DD-PBE0 on HSE06 geometries predicts that Os incorporated on the In sublattice in cubic In2O3 (charge +3, spin 1, on the In site with 6 O at a mean 2.19 Å, about C2 symmetry, nucleus: In with 6 O at 2.10 to 2.34 Å, 3.41 Å from the atom with the most spin, mean of 2 alike) has an e²Qq/h of ¹¹⁵In of 187 MHz and a net unpaired spin inside the atomic Voronoi polyhedron of 0.009 electrons.